{"formula": "Y6ScGaN8", "sg": "P2/m", "xc": "r²SCAN0", "calculated Eg [eV]": 2.31}
{"formula": "SrLa2SnO6", "sg": "R3", "case": "R3 order with 40% unlike pairs", "xc": "AM05", "remark": "doubtful: a label or description may not fit the structure that was computed", "calculated Eg [eV]": 3.45}
{"formula": "MgZrPdZn", "sg": "F-43m", "xc": "vdW-DF-cx", "calculated Eg [eV]": 0.00}
{"formula": "TiGe2", "sg": "I4/mmm", "case": "on the lattice of MoGe2", "xc": "DFT (PBEsol)", "calculated Eg [eV]": 0.00, "experiment": "unstrained TiGe2 (Fddd): band gap 0 eV (metallic, no gap)"}